Calculated properties

Triethylaluminium adsorbed on a full inhibitor layer of (dimethylamino)trimethylsilane (bound by SiMe3(NMe2) → SiC5H14N* + ½ H2; 2.0 per nm²) on bare Mo(110) slab (1.54 nm² cell) was studied in transition-state theory on rev-vdW-DF2//r2SCAN+rVV10 (remark: not checked against measurements; the inhibitors move aside, over an unknown barrier; with estimated vibrations), where its k$_{B}$ T² d ln k$_{des}$/dT for molecular desorption at 250 °C equals 1.19 eV, its log10 of the rate constant for non-dissociative desorption in s⁻¹ at 150 °C equals 5.7, its log10 of the rate constant for non-dissociative desorption in s⁻¹ at 250 °C equals 8.5 and its log10 of the rate constant for non-dissociative desorption in s⁻¹ at 350 °C equals 10.3.

MoCl5 adsorbed on a full inhibitor layer of acetic acid (bound by AcOH → C2H3O2* + ½ H2; 6.8 per nm²) on bare Co(0001) slab (1.47 nm² cell) was studied in transition-state theory on optB88-vdW//r2SCAN+rVV10 (remark: not checked against measurements; each molecule is taken to wait as the bound ion; the adsorbed precursor is ionized, so this holds only at about one per cell; with estimated vibrations), where its k$_{B}$ T² d ln k$_{des}$/dT for molecular desorption at 400 °C equals 1.37 eV, its log10 of the rate constant for non-dissociative desorption in s⁻¹ at 250 °C equals 3.6, its log10 of the rate constant for non-dissociative desorption in s⁻¹ at 400 °C equals 6.6 and its log10 of the rate constant for non-dissociative desorption in s⁻¹ at 550 °C equals 8.4.

Within transition-state theory on HSE06-D3(BJ)//r2SCAN+rVV10, HfCl4 adsorbed on a full inhibitor layer of butanoic acid (bound by nPrCOOH + OH* → C4H7O2* + H2O; 3.4 per nm²) on amorphous SiO$_{2}$ with 4.1 OH/nm² (1.45 nm² cell) (remark: not checked against measurements; one patch of a glass that a learned potential made; the slab has a lower form; with estimated vibrations) is found to have a k$_{B}$ T² d ln k$_{des}$/dT for molecular desorption at 250 °C of 1.65 eV, a log10 of the rate constant for non-dissociative desorption in s⁻¹ at 150 °C of -1.7, a log10 of the rate constant for non-dissociative desorption in s⁻¹ at 250 °C of 2.1 and a log10 of the rate constant for non-dissociative desorption in s⁻¹ at 350 °C of 4.6.

RuO4 adsorbed on a full inhibitor layer of trichloro(propyl)silane (bound by Si(nPr)Cl3 → SiC3H7Cl* + 2 Cl*; 1.3 per nm²) on bare Ru(0001) slab (1.57 nm² cell) was studied in transition-state theory on optB88-vdW//r2SCAN+rVV10 (remark: not checked against measurements; with estimated vibrations), where its k$_{B}$ T² d ln k$_{des}$/dT for molecular desorption at 250 °C equals 4.15 eV, its log10 of the rate constant for non-dissociative desorption in s⁻¹ at 150 °C equals -31.7, its log10 of the rate constant for non-dissociative desorption in s⁻¹ at 250 °C equals -22.2 and its log10 of the rate constant for non-dissociative desorption in s⁻¹ at 350 °C equals -15.8.